[HISS+SOC] InGaNAs (space group Pmc2_1): calculated E_g^dir = 0.768 eV
[DFT (PBEsol)] TiTaCN (space group R3m): density of electronic states g(E) within roughly 0.2 eV on either side of the Fermi level = 0.324 states/eV per atom, average Fermi velocity = 6.894 10⁵ m/s
[DFT (PBEsol)] LaPdP (space group P63/mmc): volume = 20 Å³ per atom
[DFT (PBEsol)] LaPtGa3 (100) surface (space group I4mm), 8.7 Å thick film: work function Φ = 4.0 eV